Calculated properties

Calculations on the reaction Br* + H* → HBr(g) (recombinative desorption) at two neighbouring top atoms (Si-Br and Ge-H) on Si(111) surface with all other surface sites capped by H (surface supercell of 1.15 nm²) with r2SCAN+rVV10 (remark: the saddle may be that of another motion) yield a zero-point vibrational energy correction to the barrier height of -0.05 eV.

With r²SCAN, we obtain for Si-terminated A15 Mo3Si(110) with a flat, clean surface (primitive surface unit cell) a top interlayer relaxation Δd_12 (negative = contraction) of -35.3 %.

Calculations on Cu at the Σ3 (111)[1-10] symmetric tilt grain boundary in fcc Ir (one solute atom per 0.77 nm²) with r²SCAN (remark: only its sign was checked against measurements) yield a Rice-Wang change in cleavage work per impurity atom (negative when embrittling), impurity at its minimum-energy site on either cleaved surface of -0.11 eV and a solute-induced change in work of separation, with the solute at its most stable site on either fracture surface of -0.02 J m⁻².

Calculations on the reaction Al-O + H2O → Al-OH + H-O of one molecule with one Al-O bond in HfAl2O5 (amorphous) (minimum from a search over such bonds) with PBE0-D3(BJ) on r2SCAN+rVV10 geometries (remark: the same calculation in r2SCAN+rVV10 missed its lab check on reaction energies; a learned potential made the glass; the search is unsure in glasses with a metal; the attacked bond doesn't fully break) yield an energy of reaction from the separated gas molecule and glass, negative when energetically favored of -0.87 eV.

With r²SCAN, we obtain for Ga on the Zn site in zinc-blende ZnSe a nearest-neighbor Ga-Se distance (charge state +1) of 2.42 angstrom and a Ga off-site displacement, q = +1 of 0.01 angstrom.

Calculations on TiNiSi-type SnPdLa (geometry optimized at the r²SCAN level, axis convention b < a < c) with r2SCAN with spin–orbit coupling + Boltzmann transport with a constant mean free path (remark: the same calculation in r2SCAN missed its lab check) yield an ordinary low-field Hall coefficient R_H for B ∥ a at 295 K (negative for electrons) of 5.16 ×10⁻¹⁰ m³/C, an ordinary Hall coefficient R_0 at 295 K in a weak field parallel to b (negative for electron-like carriers) of -4.90 ×10⁻¹⁰ m³/C, an ordinary Hall resistivity per unit field ρ_H/B at 295 K for weak B along c (negative for electron-like conduction) of 3.68 ×10⁻¹⁰ m³/C and an orientationally averaged weak-field ordinary Hall coefficient at 295 K of 1.31 ×10⁻¹⁰ m³/C.

Calculations on near-interfacial V_O defect containing 2 added F atoms, a-Al2O3 on a-SiO2 (in the amorphous Al2O3, 1.2 Å away from interface 1) with HSE06 (remark: one site in one model; includes a wider rearrangement of the stack; not checked against measurements) yield an E_b relative to 2 free F atoms (positive if bound), at fixed charge q = 0 of 13.02 eV and an energy released on binding 2 free F atoms, for E_F = E_CBM of amorphous Al2O3 of 13.02 eV.

With DD-PBE0 on HSE06 geometries, we obtain for a Ga-site vacancy in hexagonal gallium(III) nitride (charge -2, spin 1/2, about Cs symmetry, nucleus: Ga with 4 N at 1.92 to 1.95 Å, 1.93 Å from the atom with the most spin) (remark: the isotropic part lacks core polarization) an isotropic hyperfine parameter a(⁶⁹Ga) of -92.4 MHz and an axial hyperfine coupling constant b of ⁶⁹Ga (with A∥ = a + 2b) of 3.16 MHz.